Computed values

HfFe4As2 (P42/mnm, tetragonal) | PBE | total magnetic moment per atom 0.9 μB/atom